Within r²SCAN, the (10-2) surface plane of yttrium tantalum nitride YTa<sub>3</sub>N<sub>6</sub> (P2<sub>1</sub>/m) is found to have a surface energy σ of 1.18 J m-2.